Calculated properties

r2SCAN+U predicts that MgFe2AsO4 (C2/c) has a field gradient Vzz (Mg) of 2.42 ×10²¹ V/m², a field gradient's asymmetry (Mg) of 0.11, a quadrupole coupling size (Mg) of 11.6 MHz, a highest NQR line (Mg) of 3.48 MHz, a field gradient Vzz (As) of -32.6 ×10²¹ V/m² and a field gradient's asymmetry (As) of 0.17.